| formula | space group | theory | result |
|---|---|---|---|
| Ca7Pd2Au2 | Imm2 | r²SCAN | reflectance (450 nm) 47 %; reflectance (550 nm) 66 %; reflectance (633 nm) 71 %; reflectance (650 nm) 71 % |
| CeUCl6 | P-6 | r2SCAN+U | sizes of spin moments (with spin-orbit coupling, Ce) 0.98 μB; sizes of spin moments (with spin-orbit coupling, U) 2.67 μB |